Calculated properties

At the a dielectric-dependent hybrid+SOC level, β-Al0.75In0.25GaO3/β-AlIn0.5Ga0.5O3 on β-AlIn0.5Ga0.5O3(−201) (remark: this method failed a lab check: barrier for holes) shows a VBO (β-Al0.75In0.25GaO3 − β-AlIn0.5Ga0.5O3) of -0.107 eV.

According to a dielectric-dependent hybrid+SOC, the junction between BaZrxTi1−xO3 (x = 0.25) and BaxPb1−xSnO3 (x = 0.5) on BaSnO3(001) has a VBO (BaZr0.25Ti0.75O3 − Ba0.5Pb0.5SnO3) of 0.0807 eV, a calculated energy gap of BaZr0.25Ti0.75O3 of 3.28 eV and a calculated energy gap of Ba0.5Pb0.5SnO3 of 2.96 eV.

According to HSE06+SOC, Hg0.0625Zn0.6875Cd0.25Se/Al0.9375Ga0.0625As on Al0.9375Ga0.0625As(110) has a VBO (Hg0.0625Zn0.6875Cd0.25Se − Al0.9375Ga0.0625As) of -0.307 eV, a calculated energy gap of Hg0.0625Zn0.6875Cd0.25Se of 1.76 eV and a calculated energy gap of Al0.9375Ga0.0625As of 1.99 eV.

According to a dielectric-dependent hybrid+SOC, BiInO3/LaScO3 on Ba0.5Sr0.5Zr0.5Sn0.5O3(001) has a VBO (BiInO3 − LaScO3) of 0.861 eV, a calculated energy gap of BiInO3 of 3.39 eV and a calculated energy gap of LaScO3 of 6.06 eV.